Simulation summary

Formula; Symmetry; Case; Functional; Remark; Computed E_gap [eV]
(001)-oriented Au5Pd4 surface; #71; film 11.9 angstroms in thickness; HSE06; -; 0.00
(001)-oriented potassium cyanide surface; #59; film 10.5 angstroms in thickness; LDA; -; 4.26
(100)-oriented Nb2MgS4 surface; #58; film 14.3 angstroms in thickness; HSE06; doubtful: the run may have ended in a false, metastable or unconverged electronic or spin state; 0.23
RhCsSeS; #160; -; r²SCAN+SOC; -; 1.14
magnesium acetylide; #136; -; r²SCAN0; -; 4.73
InGe6Te8; #148; -; r²SCAN+rVV10; -; 0.00
(010)-oriented Ga2SSeTe surface; #8; film 3.9 angstroms in thickness; GW (G0W0@r²SCAN); -; 4.37
(100)-oriented Cu8Se surface; #139; film 15.6 angstroms in thickness; HSE06; -; 0.00
Sc4La2Ge3O2; #139; -; HSE12s; -; 0.00
Y3Sc2; R-3m; -; rMS-RPBEl; -; 0.00
Zr3IrGa5; P-62m; (10-10) surface, 23.0 Å film; PBEsol; -; 0.00
Pb2GeBr6; #162; -; DD-r²SCANH; -; 3.53